DFT results

r²SCAN on r²SCAN+rVV10 geometries predicts that a surface Zn atom (bonded to 4 O; 2.5 Å below the adsorbate-free surface's top heavy atom) beside reacted ClF3 (split into ClF2O (with O from the slab, on In) and F (on In)) on a-InGaZnO4 (6.9 OH/nm²) (adsorbed at an areal density of 0.86/nm²) (remark: one small patch, and a learned potential made the glass; the surface is metastable, as it has a lower form; other products may be lower) has an initial-state Bader charge of Zn (no core hole) of 1.31 e and a Bader charge on Zn in the core-hole state, including the charge of the hole of 1.90 e. r2SCAN predicts that zinc on an indium site at an I2-type (0001) stacking fault in InN (indium nitride) [P6_3mc] (charge state -1) has a net atomic charge of Zn from Bader analysis, site nearest the fault plane of 1.11 e, a distance between zinc and its closest atom, for Zn on the site nearest the fault plane of 2.078 angstrom, a Bader charge of Zn far from the fault of 1.12 e and a Zn nearest-neighbour distance far from the fault plane of 2.077 angstrom. r2SCAN gives vacancy-mediated migration of Zn in TaC (tantalum carbide) [Fm-3m] (substitutional on the C site, paired with V_C) a QTAIM charge of Zn in the ground-state configuration of -0.95 e, a magnetic moment of Zn in the lowest-energy state of 0.0 μ_B, a defect relaxation volume in the ground state of 7.6 Å^3 and a shortest Zn–Ta interatomic distance in the most stable configuration of 2.39 angstrom. r2SCAN gives an O-site vacancy in wurtzite ZnO (charge 0, atom: Zn with 3 O at 2.00 Å, 1.7 Å from the defect) (remark: the vacancy's electrons may be shared out unevenly) a ground-state partial charge on zinc from Bader analysis of 0.95 e and a Δq_Bader(Zn) relative to the pristine bulk of -0.32 e. r2SCAN gives Zn replacing Cu at the peak of the γ-surface path for a 1/6[11-2] displacement on (111) in Cu [Fm-3m] a net atomic charge of Zn from Bader analysis, site nearest the fault plane of 0.24 e, a distance between zinc and its closest atom, for Zn on the site nearest the fault plane of 2.486 angstrom, a Bader charge of Zn far from the fault of 0.24 e, a Zn nearest-neighbour distance far from the fault plane of 2.544 angstrom and a relaxation volume at a bulk-like site far from the fault plane of 1.8 Å^3. r2SCAN predicts that vacancy-mediated migration of Zn in intermetallic Al3Sc [Pm-3m] (substitutional on the Al site, paired with V_Al) has a QTAIM charge of Zn in the ground-state configuration of -0.78 e, a magnetic moment of Zn in the lowest-energy state of 0.0 μ_B, a defect relaxation volume in the ground state of -1.9 Å^3, a shortest Zn–Al interatomic distance in the most stable configuration of 2.85 angstrom and a shortest Zn–Sc interatomic distance in the most stable configuration of 2.90 angstrom. r²SCAN on r²SCAN+rVV10 geometries gives a Zn atom (in C2H5Zn; bonded to C, and to 3 Si and 2 Co of the surface) of reacted ZnEt2 (split into C2H5Zn (on Co and Si) and C2H5 (on Si)) on adsorbate-free CoSi2(111) cut to expose an intact Si-Co-Si sandwich layer (adsorbed at an areal density of 0.91/nm²) (remark: other products may be lower) an initial-state Bader charge of Zn (no core hole) of 0.55 e, a Bader charge on Zn in the core-hole state, including the charge of the hole of 0.93 e and an increase in the adsorbate's Bader electron population with the core hole (an overestimate of the charge transfer) of 0.67. r2SCAN gives vacancy-mediated migration of Zn in intermetallic RuAl [Pm-3m] (substitutional on the Ru site, paired with V_Ru) a Bader charge on Zn at the saddle point of -0.35 e, a Zn magnetic moment at the saddle point of 0.0 μ_B, a defect relaxation volume in the saddle-point configuration of 4.1 Å^3, a closest Zn-Al contact in the saddle-point configuration of 2.68 angstrom and a closest Zn-Ru contact in the saddle-point configuration of 2.85 angstrom.